- perovskite SrTiO3 with 1 Mg for Ti and 2 Nb for Ti in 8 formula units, lowest arrangement found, stress-free, space group P1, pseudocubic axes a ≤ b ≤ c: r2SCAN+rVV10 (remark: this method missed its lab check; the cell is polar, so this may be a frozen ferroelectric's response; its symmetry isn't settled; omits the quantum motion that keeps real SrTiO3 non-polar) frequency of the a-polarised soft phonon 25 cm^-1, soft-mode frequency along the b axis 58 cm^-1, wavenumber of the soft transverse optical phonon polarised along c 109 cm^-1, relative weight of the soft mode in the phonon part of the permittivity (E ∥ a) 0.69, soft-mode share of the b-axis lattice permittivity 0.71, fractional soft-mode contribution to ε_ion along c 0.10
- rutile cell of 8 TiO2 formula units with 2 Ti replaced with Al and 1 O atom removed, most stable configuration found, (110)-oriented film coherently strained on MoO2, P1 symmetry, ideal rutile axes with a ≤ b: PBEsol (remark: the same calculation in r2SCAN+rVV10 missed its lab check; the cell is polar, so this may be a frozen ferroelectric's response; r2SCAN+rVV10 missed a lab check of how strain shifts anatase's soft mode; undoped rutile TiO2 comes out much too soft) frequency of the a-polarised soft phonon 84 cm^-1, soft-mode frequency along the b axis 84 cm^-1, wavenumber of the soft transverse optical phonon polarised along c 126 cm^-1, relative weight of the soft mode in the phonon part of the permittivity (E ∥ a) 0.47, soft-mode share of the b-axis lattice permittivity 0.47, fractional soft-mode contribution to ε_ion along c 0.27
- perovskite-type BaTiO3 in which tin replaces 4 of the titanium atoms in 8 formula units, single quasirandom supercell relaxed to zero stress, Cc, pseudocubic axes ordered a ≤ b ≤ c: LDA (remark: the same calculation in r2SCAN+rVV10 missed its lab check; the cell is polar, so this may be a frozen ferroelectric's response) frequency of the a-polarised soft phonon 228 cm^-1, soft-mode frequency along the b axis 219 cm^-1, wavenumber of the soft transverse optical phonon polarised along c 219 cm^-1, relative weight of the soft mode in the phonon part of the permittivity (E ∥ a) 0.36, soft-mode share of the b-axis lattice permittivity 0.16, fractional soft-mode contribution to ε_ion along c 0.16
- Ruddlesden-Popper form of Sr5Ti4O13, (001) film at +3% biaxial strain, space group Cmc21, the ideal Ruddlesden-Popper cell's axes a ≤ b: r2SCAN+rVV10 (remark: this method missed its lab check; the cell is polar, so this may be a frozen ferroelectric's response; r2SCAN+rVV10 missed a lab check of how strain shifts anatase's soft mode) frequency of the a-polarised soft phonon 141 cm^-1, soft-mode frequency along the b axis 141 cm^-1, wavenumber of the soft transverse optical phonon polarised along c 170 cm^-1, relative weight of the soft mode in the phonon part of the permittivity (E ∥ a) 0.22, soft-mode share of the b-axis lattice permittivity 0.22, fractional soft-mode contribution to ε_ion along c 0.11
- TiO2 in the rutile structure with Ti partially replaced by In and Ta (2 and 2, respectively, in 8 formula units), lowest arrangement found, stress-free, space group Ima2, the ideal rutile cell's axes a ≤ b: LDA (remark: the same calculation in r2SCAN+rVV10 missed its lab check; undoped rutile TiO2 comes out much too soft) frequency of the a-polarised soft phonon 101 cm^-1, soft-mode frequency along the b axis 101 cm^-1, wavenumber of the soft transverse optical phonon polarised along c 56 cm^-1, relative weight of the soft mode in the phonon part of the permittivity (E ∥ a) 0.44, soft-mode share of the b-axis lattice permittivity 0.44, fractional soft-mode contribution to ε_ion along c 0.11
- TiO2 in the rutile structure with Ti partially replaced by Al and Ta (1 and 1, respectively, in 8 formula units), epitaxial (001) film at a biaxial strain of -2%, most stable of the arrangements tested, Cm phase, in the ideal rutile frame with a ≤ b: r2SCAN+rVV10 (remark: this method missed its lab check; the cell is polar, so this may be a frozen ferroelectric's response; r2SCAN+rVV10 missed a lab check of how strain shifts anatase's soft mode; undoped rutile TiO2 comes out much too soft) frequency of the a-polarised soft phonon 115 cm^-1, soft-mode frequency along the b axis 115 cm^-1, wavenumber of the soft transverse optical phonon polarised along c 134 cm^-1, relative weight of the soft mode in the phonon part of the permittivity (E ∥ a) 0.39, soft-mode share of the b-axis lattice permittivity 0.39, fractional soft-mode contribution to ε_ion along c 0.11
- Ruddlesden-Popper Sr3Ti2O7 with Sr-site Pb substitution (x = 1/2 per formula unit), stress-free, space group P1, the ideal Ruddlesden-Popper cell's axes a ≤ b: LDA (remark: the same calculation in r2SCAN+rVV10 missed its lab check; the cell is polar, so this may be a frozen ferroelectric's response) frequency of the a-polarised soft phonon 98 cm^-1, soft-mode frequency along the b axis 111 cm^-1, wavenumber of the soft transverse optical phonon polarised along c 94 cm^-1, relative weight of the soft mode in the phonon part of the permittivity (E ∥ a) 0.17, soft-mode share of the b-axis lattice permittivity 0.24, fractional soft-mode contribution to ε_ion along c 0.14
- perovskite-type SrTiO3 in which barium replaces 3 of the strontium atoms in 4 formula units, lowest arrangement found, (001) film at -2% biaxial strain, space group P4mm, pseudocubic axes a ≤ b: LDA (remark: the same calculation in r2SCAN+rVV10 missed its lab check; for one orientation of the dopants; the cell is polar, so this may be a frozen ferroelectric's response; r2SCAN+rVV10 missed a lab check of how strain shifts anatase's soft mode; omits the quantum motion that keeps real SrTiO3 non-polar) frequency of the a-polarised soft phonon 132 cm^-1, soft-mode frequency along the b axis 132 cm^-1, wavenumber of the soft transverse optical phonon polarised along c 174 cm^-1, relative weight of the soft mode in the phonon part of the permittivity (E ∥ a) 0.11, soft-mode share of the b-axis lattice permittivity 0.11, fractional soft-mode contribution to ε_ion along c 0.31